First-principles data

DFT (r2SCAN) gives a (1 0 0)-oriented Ga3PAs2 surface in C2 (11.8 Å thick) a calculated smallest direct gap of 1.247 eV. hybrid DFT (HSE06) gives VTi3O8 in C222 a net moment of 0.08 μB per atom. hybrid DFT (HSE06) predicts that the (100) surface of FrLiMgTe2 in I-4m2 (6.9 Å film) (remark: doubtful: the cells may differ in a second way, such as a distortion that only some of them made, so their differences needn't come from the stated change) has a calculated smallest direct gap of 2.072 eV. DFT-PBEsol predicts that a Ga-on-Zr substitution (Ga_{Zr}) in BaZrO3 (BZO) in I4/mcm (substitution level 1/6) (remark: doubtful: the moment doesn't fit the electron count, so bands are partly filled on this k-mesh) has a net spin moment of the cell of 0.670 μB and a largest spin moment on one atom of 0.060 μB. HISS+SOC predicts that a (1 1 0)-oriented chalcopyrite SnCdSb2 surface (18.4 Å thick) has a calculated band gap of 0.59 eV. DFT (LDA) gives a 2D sheet of TaHf2S3Se3 in R3 (1L nanosheet) (remark: doubtful) a work function of 5.25 eV. DFT-PBEsol gives Ta2TiZr5N2 in I4/mmm a density of states within about 0.4 eV of the Fermi level of 0.730 states/eV per atom, a shear modulus (Hill average) of 88.13 GPa, a Young's modulus (Hill average) of 225.4 GPa, a highest zone-centre vibration of the computed cell of 594.8 cm⁻¹, a Poisson's ratio (Hill average) of 0.279 and a longitudinal speed of sound in a polycrystal of 5.741 km/s. DFT (r2SCAN) gives a (1 0 1)-oriented AlFe2B2 surface in P4/mbm (8.8 Å thick) a net moment of 0.60 μB per atom. WC predicts that an As-on-Se substitution (As_{Se}) in ZnMg2SSe2 in Cmc2_1 (substitution level 1/16) has a calculated widest gap near the Fermi level of 1.570 eV and a calculated gap between filled and empty levels of 0.287 eV. DFT-PBEsol predicts that Al4PtSi in R-3m has a density of states within about 0.4 eV of the Fermi level of 0.332 states/eV per atom. r2SCAN+D3(BJ)+SOC gives a (10-10)-oriented In2ZnLa3 surface in P-3m1 (4.7 Å thick) a density of states within about 0.2 eV of the Fermi level of 0.966 states/eV per atom. vdW-DF-cx predicts that a neutral interstitial O atom (O_{i}) in Ga4Ni3Sr3 in R3m (supercell of 30 atoms) (remark: doubtful: the average over energy may be far from the value at the Fermi level itself, and can even change the other way) has a density of states within about 0.4 eV of the Fermi level of 0.507 states/eV per atom.